Zr<sub>4</sub>CO (space group P2/m, #10) was studied in MS-B86bl, where its cell volume per atom equals 16.7 Å³ per atom. Ta<sub>3</sub>V<sub>2</sub>C<sub>5</sub> (space group C2/m, #12) was studied in PET-OMAD-S (machine-learned potential), where its cell volume per atom equals 10.2 Å³ per atom.